(11-20) Zn2CaSb2 surface (P-3m1), 8.7-Å-thick slab | PBE | valence band maximum below the vacuum level: 3.9 eV
α-CuV2O6 (P-1), (100) surface, 13.3 Å film | r2SCAN+D3(BJ) (remark: doubtful: it includes the strain energy of another functional's geometry) | surface formation energy: 0.9 J/m^2
ordered Ca0.5Sr0.5ZrO3 (Amm2) | HSE06 | calculated band gap E_g: 5.2 eV
NbTiO4 (P-421m) | HSE06 | maximum local spin moment: 0.398 Bohr magnetons
SnGe2N4 (Pm) | PET-MAD-S 1.6 (machine-learned potential) | formation energy per atom: 0.0 eV atom⁻¹
(010) ordered NbAs0.5P0.5 surface (Imm2), 3.4-Å-thick slab | revPBE | EA: 4.7 eV
ordered Na0.5Li0.5ScF4 (P2/m) | PBE | Debye temperature (elastic): 343.4 K
NbSi2C3 (P3m1), neutral Si on the Nb site, supercell size: 24 atoms | MS2 | mean density of states in a window of roughly ±0.4 eV centred on E_F: 0.248 states/eV per atom
Hf5CN4 (R-3m) | PBEsol | lattice parameter a: 3.197 Å | unit cell dimension c: 39.01 Å
IrRh2Al3 (C2/m) | PET-OMat-S (machine-learned potential) | formation energy per atom: -1.0 eV atom⁻¹
2H-tantalum(IV) sulfide, two-dimensional crystal, number of layers: 3 | PBE | mean density of states in a window of roughly ±0.2 eV centred on E_F: 0.731 states/eV per atom
BCT-zinc(II) oxide | PBEsol | lattice parameter a: 5.513 Å | unit cell dimension c: 3.245 Å
Y2Pd2Pb (P4/mbm) | r2SCAN (remark: doubtful) | mean density of states in a window of roughly ±0.2 eV centred on E_F: 0.499 states/eV per atom
ZrTa2C3 (P-3m1), neutral Zr vacancy, 24-atom cell, from the pure elements | PBEsol | ΔE_f: 6.4 eV
BaPbZrSnO6 (F-43m) | PBE | crystal density: 7.386 g/cm^3 | mean nearest-neighbour distance: 2.260 Å | lattice parameter a: 8.363 Å | avg. distance from Ba to its 12 NNs: 2.957 Å | avg. distance from Pb to its 12 NNs: 2.957 Å
MoTaS4 (P-6m2), neutral Mo vacancy, 24-atom cell | rev-vdW-DF2 | mean density of states in a window of roughly ±0.4 eV centred on E_F: 0.690 states/eV per atom